Calculated properties

At the DFT (r2SCAN) level, tetragonal CeSbN (P4/nmm) shows a ΔHf of -1.26 eV/atom.
According to DFT (r2SCAN), cubic CoTeSe (P213) has a ΔHf of -0.23 eV/atom.
According to r²SCAN+U, monoclinic V2CoSrNa2O8 (P21/c) has a ΔHf of -2.45 eV/atom.
At the DFT (r2SCAN) level, cubic GaNiCoTa (F-43m) shows a ΔHf of -0.32 eV/atom.